Q: What does r2SCAN meta-GGA give for an In atom (bonded to 5 O; 3.61 Å from the defect) at interstitial H (charge -1; as a hydroxyl; nearest metals Zn at 2.5 Å, In at 2.5 Å, In at 2.6 Å, Zn at 2.6 Å and In at 3.6 Å) in low-density amorphous structure of InGaZnO$_{4}$ at 5.24 grams per cubic centimetre (remark: not checked against measurements; a learned potential made the glass; metals trap two of the electrons, and in HSE06 such forms are almost never as stable as charge +1; includes a lasting rearrangement of the glass; without the cell's charged background, about 0.2 eV higher per unit of positive charge; with the core hole its sign may differ)?
A: The In 1s XPS binding energy shift (initial-state approximation) referenced to the mean of all In sites in the defect-free film is 0.14 eV and the initial-state ΔBE(In 1s) vs. the same atom without the defect is 0.12 eV.

Task: estimate the r2SCAN meta-GGA result for an In atom (bonded to 5 O; 2.87 Å from the defect) at an O vacancy holding two H (charge +2; as one H on metal and a hydroxyl; the missing O was bonded to 3 In and 1 Zn; nearest metals Zn at 1.9 Å, In at 2.0 Å, In at 2.3 Å, In at 2.9 Å and Zn at 3.7 Å) in amorphous In-Ga-Zn oxide (In:Ga:Zn = 1:1:2) (remark: not checked against measurements; a learned potential made the glass; without the cell's charged background, about 0.2 eV higher per unit of positive charge; with the core hole its sign may differ).
Answer: In 1s XPS binding energy shift (initial-state approximation) referenced to the mean of all In sites in the defect-free film 0.50 eV and initial-state ΔBE(In 1s) vs. the same atom without the defect 0.09 eV

Task: estimate the r2SCAN meta-GGA result for an In atom (bonded to 5 O and 1 H; to 6 O without the defect; 2.08 Å from the defect) at an O vacancy holding one H (charge +1; as H on metal; the missing O was bonded to 3 In and 1 Zn; nearest metals Zn at 1.9 Å, In at 2.2 Å, In at 2.4 Å, In at 2.6 Å and In at 3.5 Å) in amorphous 2:1:1 indium-gallium-zinc oxide (remark: not checked against measurements; a learned potential made the glass; without the cell's charged background, about 0.2 eV higher per unit of positive charge; with the core hole its sign may differ).
Answer: In 1s XPS binding energy shift (initial-state approximation) referenced to the mean of all In sites in the defect-free film -0.03 eV and initial-state ΔBE(In 1s) vs. the same atom without the defect 0.33 eV

Task: estimate the r2SCAN meta-GGA result for an In atom (bonded to 4 O; to 5 O without the defect; 2.74 Å from the defect) at an O vacancy (charge +2; the missing O was bonded to 3 In and 1 Zn; nearest metals In at 2.1 Å, In at 2.2 Å, Zn at 2.3 Å, In at 2.7 Å and Zn at 3.2 Å) in a-InZnO (In:Zn = 2:1) (remark: not checked against measurements; a learned potential made the glass; includes a lasting rearrangement of the glass; without the cell's charged background, about 0.2 eV higher per unit of positive charge; with the core hole its sign may differ).
Answer: In 1s XPS binding energy shift (initial-state approximation) referenced to the mean of all In sites in the defect-free film 0.47 eV and initial-state ΔBE(In 1s) vs. the same atom without the defect 0.52 eV

Q: What does r2SCAN meta-GGA give for an In atom (neighbours O at 2.05, 2.22, 2.33, 2.44 and 2.63 Å; H at 1.70 Å; nearest metal Zn at 3.05 Å; 1.7 Å from the defect) at interstitial H (charge -1; as H on metal; nearest metals In at 1.7 Å, Ga at 1.9 Å, Zn at 2.9 Å, Ga at 3.0 Å and Ga at 3.2 Å) in amorphous 3:1:2 indium-gallium-zinc oxide (remark: not checked against measurements; a learned potential made the glass; usually not the lowest form at this charge; without the cell's charged background, about 0.2 eV higher per unit of positive charge; with the core hole its sign may differ)?
A: The In 1s XPS binding energy shift (initial-state approximation) referenced to the mean of all In sites in the defect-free film is 0.45 eV and the initial-state ΔBE(In 1s) vs. the same atom without the defect is -0.33 eV.

Task: estimate the r2SCAN meta-GGA result for an In atom (bonded to 6 O; to 5 O without the defect; 2.95 Å from the defect) at interstitial H (charge -1; as a hydroxyl; nearest metals Zn at 2.5 Å, In at 2.6 Å, In at 2.7 Å, Zn at 2.8 Å and In at 2.8 Å) in a-InZnO (In:Zn = 1:1) (remark: not checked against measurements; a learned potential made the glass; it may ionize in a larger cell; metals trap two of the electrons, and in HSE06 such forms are almost never as stable as charge +1; includes a lasting rearrangement of the glass; without the cell's charged background, about 0.2 eV higher per unit of positive charge; with the core hole its sign may differ).
Answer: In 1s XPS binding energy shift (initial-state approximation) referenced to the mean of all In sites in the defect-free film 0.16 eV and initial-state ΔBE(In 1s) vs. the same atom without the defect -0.10 eV

Q: What does r2SCAN meta-GGA give for an In atom (bonded to 5 O; 3.86 Å from the defect) at an O vacancy (charge 0; the missing O was bonded to 1 In and 3 Zn; nearest metals In at 1.5 Å, Zn at 1.8 Å, Zn at 1.9 Å, Zn at 2.6 Å and Zn at 3.0 Å) in amorphous 5:1:6 indium-gallium-zinc oxide (remark: not checked against measurements; a learned potential made the glass; with the core hole its sign may differ)?
A: The In 1s XPS binding energy shift (initial-state approximation) referenced to the mean of all In sites in the defect-free film is 0.08 eV and the initial-state ΔBE(In 1s) vs. the same atom without the defect is 0.05 eV.

Task: estimate the r2SCAN meta-GGA result for an In atom (with a share of the trapped electrons; neighbours O at 2.06, 2.13 and 2.32 Å; nearest metal In at 2.83 Å; 2.84 Å from the defect) at interstitial H (charge -1; as a hydroxyl; nearest metals Ga at 2.4 Å, Zn at 2.4 Å, Ga at 2.6 Å, In at 2.8 Å and Zn at 2.9 Å) in amorphous 2:2:1 indium-gallium-zinc oxide (remark: not checked against measurements; a learned potential made the glass; it may ionize in a larger cell; metals trap two of the electrons, and in HSE06 such forms are almost never as stable as charge +1; without the cell's charged background, about 0.2 eV higher per unit of positive charge; with the core hole its sign may differ).
Answer: In 1s XPS binding energy shift (initial-state approximation) referenced to the mean of all In sites in the defect-free film 0.15 eV and initial-state ΔBE(In 1s) vs. the same atom without the defect 0.12 eV

Q: What does r2SCAN meta-GGA give for an In atom (bonded to 5 O; 2.81 Å from the defect) at interstitial H (charge -1; as H on metal; nearest metals In at 1.9 Å, In at 1.9 Å, In at 2.5 Å, In at 2.8 Å and Zn at 3.3 Å) in amorphous 5:1:3 indium-gallium-zinc oxide (remark: not checked against measurements; a learned potential made the glass; usually not the lowest form at this charge; without the cell's charged background, about 0.2 eV higher per unit of positive charge; with the core hole its sign may differ)?
A: The In 1s XPS binding energy shift (initial-state approximation) referenced to the mean of all In sites in the defect-free film is 0.08 eV and the initial-state ΔBE(In 1s) vs. the same atom without the defect is 0.06 eV.

Q: What does r2SCAN meta-GGA give for an In atom (bonded to 6 O; 2.21 Å from the defect) at an O vacancy (charge +2; the missing O was bonded to 4 In; nearest metals In at 2.1 Å, In at 2.2 Å, In at 2.3 Å, In at 2.3 Å and In at 3.4 Å) in amorphous In-Zn oxide (In:Zn = 5:1) (remark: not checked against measurements; a learned potential made the glass; includes a lasting rearrangement of the glass; without the cell's charged background, about 0.2 eV higher per unit of positive charge; with the core hole its sign may differ)?
A: The In 1s XPS binding energy shift (initial-state approximation) referenced to the mean of all In sites in the defect-free film is 0.12 eV and the initial-state ΔBE(In 1s) vs. the same atom without the defect is 0.14 eV.

Q: What does r2SCAN meta-GGA give for an In atom (bonded to 5 O and 1 H; to 5 O without the defect; 2.05 Å from the defect) at an O vacancy holding one H (charge -1; as H on metal; the missing O was bonded to 3 In and 1 Zn; nearest metals In at 1.9 Å, In at 2.2 Å, In at 2.2 Å, In at 2.4 Å and Zn at 2.9 Å) in amorphous 4:2:3 indium-gallium-zinc oxide (remark: not checked against measurements; a learned potential made the glass; it may ionize in a larger cell; metals trap two of the electrons, and in HSE06 such forms are almost never as stable as charge +1; without the cell's charged background, about 0.2 eV higher per unit of positive charge; with the core hole its sign may differ)?
A: The In 1s XPS binding energy shift (initial-state approximation) referenced to the mean of all In sites in the defect-free film is -0.77 eV and the initial-state ΔBE(In 1s) vs. the same atom without the defect is -0.62 eV.

Task: estimate the r2SCAN meta-GGA result for an In atom (bonded to 5 O; 3.78 Å from the defect) at an O vacancy holding two H (charge +2; as one H on metal and a hydroxyl; the missing O was bonded to 1 In and 3 Zn; nearest metals In at 2.0 Å, Zn at 2.1 Å, Zn at 2.3 Å, Zn at 2.8 Å and Zn at 3.1 Å) in amorphous 3:1:1 indium-gallium-zinc oxide (remark: not checked against measurements; a learned potential made the glass; without the cell's charged background, about 0.2 eV higher per unit of positive charge; with the core hole its sign may differ).
Answer: In 1s XPS binding energy shift (initial-state approximation) referenced to the mean of all In sites in the defect-free film 0.14 eV and initial-state ΔBE(In 1s) vs. the same atom without the defect 0.05 eV

Task: estimate the r2SCAN meta-GGA result for an In atom (bonded to 6 O; 2.64 Å from the defect) at interstitial H (charge -1; as a hydroxyl; nearest metals In at 2.6 Å, In at 2.6 Å, In at 3.2 Å, Ga at 3.2 Å and In at 3.3 Å) in a-InGaO (In:Ga = 3:1) (remark: not checked against measurements; a learned potential made the glass; it may ionize in a larger cell; metals trap two of the electrons, and in HSE06 such forms are almost never as stable as charge +1; without the cell's charged background, about 0.2 eV higher per unit of positive charge; with the core hole its sign may differ).
Answer: In 1s XPS binding energy shift (initial-state approximation) referenced to the mean of all In sites in the defect-free film -0.53 eV and initial-state ΔBE(In 1s) vs. the same atom without the defect -0.32 eV

Q: What does r2SCAN meta-GGA give for an In atom (bonded to 6 O; to 5 O without the defect; 3.72 Å from the defect) at an O vacancy (charge +2; the missing O was bonded to 2 In and 1 Ga; nearest metals Ga at 2.5 Å, In at 2.5 Å, In at 2.6 Å, Ga at 2.7 Å and In at 3.4 Å) in amorphous In-Ga oxide (In:Ga = 1:1) (remark: not checked against measurements; a learned potential made the glass; without the cell's charged background, about 0.2 eV higher per unit of positive charge; with the core hole its sign may differ)?
A: The In 1s XPS binding energy shift (initial-state approximation) referenced to the mean of all In sites in the defect-free film is 0.32 eV and the initial-state ΔBE(In 1s) vs. the same atom without the defect is -0.24 eV.

Task: estimate the r2SCAN meta-GGA result for an In atom (bonded to 6 O; 3.04 Å from the defect) at interstitial H (charge +1; as a hydroxyl; nearest metals In at 2.7 Å, In at 2.7 Å, In at 2.8 Å, In at 3.0 Å and In at 3.1 Å) in amorphous 4:1:1 indium-gallium-zinc oxide (remark: not checked against measurements; a learned potential made the glass; the structure isn't a minimum in HSE06; includes a lasting rearrangement of the glass; without the cell's charged background, about 0.2 eV higher per unit of positive charge; with the core hole its sign may differ).
Answer: In 1s XPS binding energy shift (initial-state approximation) referenced to the mean of all In sites in the defect-free film -0.10 eV and initial-state ΔBE(In 1s) vs. the same atom without the defect 0.24 eV

Q: What does r2SCAN meta-GGA give for an In atom (bonded to 5 O; 3.69 Å from the defect) (the lower in shift of 2 such) at an O vacancy holding one H (charge -1; as H on metal; the missing O was bonded to 1 In and 3 Zn; nearest metals Zn at 1.5 Å, Zn at 1.7 Å, Zn at 1.8 Å, Zn at 2.6 Å and Zn at 2.9 Å) in a-InZnO (In:Zn = 1:3) (remark: not checked against measurements; a learned potential made the glass; metals trap two of the electrons, and in HSE06 such forms are almost never as stable as charge +1; without the cell's charged background, about 0.2 eV higher per unit of positive charge; with the core hole its sign may differ)?
A: The In 1s XPS binding energy shift (initial-state approximation) referenced to the mean of all In sites in the defect-free film is -0.32 eV and the initial-state ΔBE(In 1s) vs. the same atom without the defect is 0.11 eV.